{"formula": "Br₄Cs₂InK", "sg": "P2/m", "xc": "DFT-r2SCAN", "shortest bond length from Br to its first coordination sphere [Å]": 3.345, "distance from Br to its farthest first-shell neighbor [Å]": 3.622}
{"formula": "CsPdBr3", "sg": "C2/m", "xc": "DFT-r2SCAN", "shortest bond length from Br to its first coordination sphere [Å]": 2.425, "distance from Br to its farthest first-shell neighbor [Å]": 2.469}
{"formula": "Al2S2ClBr", "sg": "Cm", "xc": "HSE06+D3", "shortest bond length from Br to its first coordination sphere [Å]": 2.242, "distance from Br to its farthest first-shell neighbor [Å]": 2.242}
{"formula": "Br₃Te", "sg": "Cm", "xc": "HSE06+D3", "shortest bond length from Br to its first coordination sphere [Å]": 2.535, "distance from Br to its farthest first-shell neighbor [Å]": 2.857}
{"formula": "BaHBrCl", "sg": "Pm", "xc": "DFT-HSE06", "shortest bond length from Br to its first coordination sphere [Å]": 2.901, "distance from Br to its farthest first-shell neighbor [Å]": 3.852}
{"formula": "Br₂I₂Sn", "sg": "C2/c", "xc": "r2SCAN+D3(BJ)", "shortest bond length from Br to its first coordination sphere [Å]": 2.475, "distance from Br to its farthest first-shell neighbor [Å]": 2.475}